Task: estimate the r²SCAN+rVV10 result for a surface Hf atom (bonded to 6 O, and to Cl of the adsorbate; 3.2 Å below the adsorbate-free surface's top heavy atom) beside reacted SiMeCl3 (split into CH3Cl2Si (on O) and Cl (on Hf)) on amorphous HfO2 with 6.7 OH per nm² (coverage 0.84 per nm²) (remark: one small patch, and a learned potential made the glass; other products may be lower).
Answer: Hf-O bond length (min) 2.05 Å, maximum bond distance r_max(Hf–O) 2.41 Å and substrate–adsorbate bond distance d(Hf–Cl) 2.56 Å